First-principles data

* LaHfOxNy glass (La:Hf = 88:12, O:N = 82:18): r2SCAN+rVV10 (remark: a learned potential made the glass) material density 6.516 g/cc, Young modulus 81.7 GPa, average number of nearest neighbors per cation 5.99, avg. bond length 2.421 Å, formation energy relative to the pure elements -3.24 eV/atom